Task: estimate the HSE06 result for CsRbLa2O4 (P-6m2).
Answer: theoretical band gap 4.43 eV

Task: estimate the SevenNet-0 (machine-learned potential) result for FeCo4Ni2Pd (Pm).
Answer: lowest optical phonon at the zone centre (negative if imaginary) 73.48 cm⁻¹

Task: estimate the PET-MAD-S 1.6 (machine-learned potential) result for AuZn5 (F-43m) (remark: without LO-TO splitting).
Answer: highest zone-center phonon 321 cm-1

Q: What does r2SCAN+rVV10 give for RhTeCl (C2/m) (remark: doubtful)?
A: The electron effective mass is 0.44 m_e.

Q: What does HSEsol give for half-Heusler TiNiGe (F-43m) (under uniaxial strain of +0.8% in the [111] direction)?
A: The electron effective mass is 0.63 m_e.

Q: What does PET-OMAD-S (machine-learned potential) give for K2CdSnI6 (R3) (remark: without LO-TO splitting)?
A: The highest zone-center phonon is 115 cm-1.

Q: What does WC give for NiAgPd2In2 (P3m1)?
A: The density of states within about 0.2 eV of the Fermi level is 0.442 states/eV per atom.

Task: estimate the MACE-MPA-0 (machine-learned potential) result for UAsTe (P4/nmm) ((001) plane strained biaxially by +4.5%, remaining dimensions unchanged) (remark: without LO-TO splitting).
Answer: highest zone-center phonon 144 cm-1